Computed values

Within DFT-PBEsol, Al3Pd2 in P6_3/mmc, hexagonal (remark: doubtful: the cell is unstable against strain in DFT) is found to have an elastic constant C11 of 98.01 GPa, an elastic constant C12 of 132.6 GPa, an elastic constant C13 of 112.0 GPa, an elastic constant C33 of 169.6 GPa and an elastic constant C44 of 60.93 GPa.
Ni3Sn in Fm-3m was studied in DFT-PBEsol (remark: doubtful: the cell is unstable against strain in DFT), where its elastic constant C11 equals 174.4 GPa, its elastic constant C12 equals 193.6 GPa and its elastic constant C44 equals 110.2 GPa.
Au2GdLi in Fm-3m, cubic was studied in PET-OMat-S (machine-learned potential), where its elastic constant C11 equals 70.52 GPa, its elastic constant C12 equals 59.01 GPa and its elastic constant C44 equals -17.41 GPa.
Within PET-OMat-S (machine-learned potential), BInN2 in P3m1, trigonal (remark: doubtful: the cell is unstable against strain in DFT) is found to have an elastic constant C11 of -87.32 GPa, an elastic constant C12 of 412.1 GPa, an elastic constant C13 of 101.5 GPa, an elastic constant C33 of 491.1 GPa and an elastic constant C44 of 43.48 GPa.
AgBiSiSe4 in I-4 (on the lattice of AgInSiSe4) was studied in DFT-PBEsol, where its elastic constant C11 equals 66.62 GPa, its elastic constant C12 equals 51.90 GPa, its elastic constant C13 equals 35.12 GPa, its elastic constant C33 equals 43.84 GPa and its elastic constant C44 equals -13.18 GPa.
Ge2NiPd2Ti in P-4m2, tetragonal was studied in PET-OMat-S (machine-learned potential), where its elastic constant C11 equals 121.1 GPa, its elastic constant C12 equals 138.4 GPa, its elastic constant C13 equals 128.8 GPa, its elastic constant C33 equals 213.2 GPa and its elastic constant C44 equals -70.39 GPa.
Cl3Rb in R-3m, rhombohedral was studied in DFT-r2SCAN, where its elastic constant C11 equals 11.12 GPa, its elastic constant C12 equals 8.82 GPa, its elastic constant C13 equals 8.58 GPa, its elastic constant C33 equals 14.98 GPa and its elastic constant C44 equals -0.50 GPa.
Hg2Pb3Te5 in R-3m, rhombohedral was studied in PET-MAD-S 1.6 (machine-learned potential), where its elastic constant C11 equals 51.82 GPa, its elastic constant C12 equals 41.42 GPa, its elastic constant C13 equals 34.06 GPa, its elastic constant C33 equals 59.70 GPa and its elastic constant C44 equals 4.48 GPa.
Within DFT-r2SCAN, CGaHf3 in Pm-3m, cubic (remark: doubtful) is found to have an elastic constant C11 of 310.7 GPa.
Within MACE-MPA-0 (machine-learned potential), CoPd3Ta8 in P4/mmm, tetragonal is found to have an elastic constant C11 of 258.9 GPa, an elastic constant C12 of 125.2 GPa, an elastic constant C13 of 142.4 GPa, an elastic constant C33 of 266.4 GPa and an elastic constant C44 of 52.34 GPa.
AlBGa4N6 in P3m1, trigonal was studied in PET-OMat-S (machine-learned potential) (remark: doubtful: the cell is unstable against strain in DFT), where its elastic constant C11 equals 228.6 GPa, its elastic constant C12 equals 229.2 GPa, its elastic constant C13 equals 80.62 GPa, its elastic constant C33 equals 446.1 GPa and its elastic constant C44 equals 90.72 GPa.
CClN in I4mm was studied in PET-MAD-S 1.6+D3(BJ) (machine-learned potential), where its elastic constant C11 equals 7.48 GPa, its elastic constant C12 equals 6.69 GPa, its elastic constant C13 equals 0.02 GPa, its elastic constant C33 equals 54.71 GPa and its elastic constant C44 equals -1.70 GPa.
Within PBEsol+D3(BJ), CSe2 in P4_2/mnm, tetragonal (at 0.5 GPa) is found to have an elastic constant C11 of 12.60 GPa, an elastic constant C12 of 12.69 GPa, an elastic constant C13 of 10.94 GPa, an elastic constant C33 of 18.14 GPa and an elastic constant C44 of 6.12 GPa.
Br3Rb in R-3m, rhombohedral (on the lattice of KBr3) was studied in DFT-PBEsol, where its elastic constant C11 equals 11.14 GPa, its elastic constant C12 equals 14.34 GPa, its elastic constant C13 equals 14.06 GPa, its elastic constant C33 equals 22.70 GPa and its elastic constant C44 equals -1.61 GPa.
LuO4Sb in I4_1/amd, tetragonal (on the lattice of LuVO4) was studied in DFT-PBEsol, where its elastic constant C11 equals 340.9 GPa, its elastic constant C12 equals 113.7 GPa, its elastic constant C13 equals 174.3 GPa, its elastic constant C33 equals 444.3 GPa and its elastic constant C44 equals 39.73 GPa.
AgFeIr2 in Fm-3m, cubic was studied in PET-OMat-S (machine-learned potential) (remark: doubtful: the cell is unstable against strain in DFT), where its elastic constant C11 equals 179.0 GPa, its elastic constant C12 equals 187.4 GPa and its elastic constant C44 equals 108.7 GPa.
MgPtNiIn in F-43m was studied in PET-OMat-S (machine-learned potential), where its elastic constant C11 equals 118.1 GPa, its elastic constant C12 equals 122.6 GPa and its elastic constant C44 equals 67.99 GPa.
Within DFT-r2SCAN, F6SrW in R-3m, rhombohedral (remark: doubtful: the cell is unstable against strain in DFT) is found to have an elastic constant C11 of 84.01 GPa, an elastic constant C12 of 67.67 GPa, an elastic constant C13 of 42.75 GPa, an elastic constant C33 of 126.7 GPa and an elastic constant C44 of -31.48 GPa.
Within DFT-r2SCAN, InKO2 in R-3m, rhombohedral (remark: doubtful: the cell is unstable against strain in DFT) is found to have an elastic constant C11 of 150.6 GPa, an elastic constant C12 of 54.36 GPa, an elastic constant C13 of 31.00 GPa, an elastic constant C33 of 266.6 GPa and an elastic constant C44 of -40.71 GPa.
O3Sr2Zn in P-3m1, trigonal was studied in rigid-ion Morse (force field) (remark: doubtful: the cell is unstable against strain in DFT), where its elastic constant C11 equals 86.18 GPa, its elastic constant C12 equals 110.9 GPa, its elastic constant C13 equals 65.77 GPa, its elastic constant C33 equals 180.0 GPa and its elastic constant C44 equals 55.83 GPa.
Within PET-OMat-S (machine-learned potential), Ga2Li2Y in I4/mmm, tetragonal is found to have an elastic constant C11 of 103.4 GPa, an elastic constant C12 of -1.16 GPa, an elastic constant C13 of 37.79 GPa, an elastic constant C33 of 77.28 GPa and an elastic constant C44 of -15.12 GPa.
Al3Ga2NP4 in R3m, rhombohedral was studied in SevenNet-l3i5 (machine-learned potential), where its elastic constant C11 equals 65.12 GPa, its elastic constant C12 equals 151.7 GPa, its elastic constant C13 equals 47.80 GPa, its elastic constant C33 equals 176.6 GPa and its elastic constant C44 equals 34.55 GPa.
As2Cu2La in P-3m1, trigonal was studied in MACE-MPA-0 (machine-learned potential), where its elastic constant C11 equals 126.4 GPa, its elastic constant C12 equals 42.70 GPa, its elastic constant C13 equals 52.10 GPa, its elastic constant C33 equals 132.8 GPa and its elastic constant C44 equals -5.33 GPa.
Ge3H3LuO6 in R3m, rhombohedral was studied in MACE-MPA-0 (machine-learned potential) (remark: doubtful: it relaxed to a cell whose proportions differ from the given one's by over 8%), where its elastic constant C11 equals 23.36 GPa, its elastic constant C12 equals 34.97 GPa, its elastic constant C13 equals 4.34 GPa, its elastic constant C33 equals 25.86 GPa and its elastic constant C44 equals -7.01 GPa.